According to HSE06, AlSe (aluminum monoselenide) in P6_3/mmc has a total magnetic moment per atom of 0.00 μB per atom.